At the HSE level, Ac₂ZnGeO₆ [No. 225] shows a calculated band gap of 4.64 eV. At the DD-r2SCANH with spin-orbit coupling level, RbC₂O₂ [No. 12] shows a calculated band gap of 6.20 eV. At the r²SCAN level, NaTaWB₆ [No. 166] shows a calculated band gap of 0.00 eV. At the DD-r2SCANH with spin-orbit coupling level, KI₂O₅F [No. 8] shows a calculated band gap of 4.96 eV. According to r2SCAN+rVV10, Sr3Zn3Sb4 [I-43d] has a calculated band gap of 0.61 eV. At the HSE level, Mg₃H₄F₂ [No. 12] shows a calculated band gap of 5.92 eV. At the r2SCAN+rVV10 level, RaBaBi [I4/mmm] shows a calculated band gap of 0.00 eV. According to HSE, InBF₄ [No. 215] has a calculated band gap of 5.38 eV.